Nb$_2$WMo$_2$ (I4/mmm) ([100] axis strained uniaxially by -3%) was studied in DFT (PBE), where its D(E) averaged from about 0.2 eV below to about 0.2 eV above E$_F$ equals 0.533 states/eV per atom, its strain energy E$_s$ equals 16.74 meV atom⁻¹ and its tension-positive uniaxial stress equals -10.90 GPa.

Within PBE+D3(BJ), Ag$_4$ClI$_3$ (P3m1) is found to have a formation energy of -0.4 eV per atom.

AgLiO (P6$_3$/mmc) (at the lattice parameters of NaLiO) was studied in DFT-LDA (remark: doubtful), where its D(E) averaged from about 0.2 eV below to about 0.2 eV above E$_F$ equals 0.126 states/eV per atom.

Within DFT (PBE), Sn$_3$SiO$_8$ (R-3) ([11-20] axis strained uniaxially by +2%) (remark: doubtful) is found to have a reciprocal of the direction-averaged inverse hole effective mass of 2.234 mₑ.

Within rVV10, Hf3ZrN4 (Imm2) (remark: doubtful: it includes the strain energy of another functional's geometry) is found to have a formation energy of -1.7 eV per atom.

YGa2N3 (Immm) was studied in hybrid DFT (HSE06), where its calculated smallest valence-to-conduction band gap at the same k-point equals 2.159 eV.

AgCu (P3m1) ((11-20) in-plane biaxial strain of -0.75%) was studied in DFT (r2SCAN), where its cell volume per atom equals 15 Å³/atom.

HfTiMo$_2$CN$_3$ (P3m1) ([1-100] axis strained uniaxially by +1.2%) was studied in DFT (PBE), where its average transverse strain equals -0.348 %.

Within DFT (PBEsol), HfZrO$_4$ (HZO) (P-4m2) (at 12 GPa) is found to have a volume strain ε$_V$ of -5.207 %.

GeSn$_5$N$_8$ (I-4) was studied in DFT (r2SCAN) (remark: doubtful: it includes the strain energy of another functional's geometry), where its formation energy equals 0.2 eV per atom.

TiTaCoAl$_3$ (Amm2) ((010) in-plane biaxial strain of +2.25%) was studied in WC, where its D(E) averaged from about 0.2 eV below to about 0.2 eV above E$_F$ equals 0.489 states/eV per atom.

Within MACE-MPA-0+D3(BJ) (machine-learned potential), Cu$_2$InGaO$_4$ (P-3m1) is found to have a cell volume per atom of 13 Å³/atom.